HSE06 on r2SCAN geometries run on low-density a-InGaZnO4 model with ρ = 5.53 g·cm⁻³, In atom (neighbours O at 2.17, 2.17, 2.20, 2.22, 2.29 and 2.31 Å; nearest metal Zn at 3.04 Å; 4.66 Å from the defect) at an O vacancy (charge +1; the missing O was bonded to 1 Ga and 2 Zn; nearest metals Ga at 1.6 Å, Zn at 1.9 Å, Ga at 3.0 Å, Zn at 3.2 Å and Ga at 3.7 Å) (remark: a learned potential made the glass; this form is never the stable one in HSE06) finished: s-projected atomic spin population (PAW sphere) = 0.001 electrons, on-site p spin magnetisation within the PAW radius = 0.000 electrons, d spin density integrated over the atom's PAW sphere = 0.000 electrons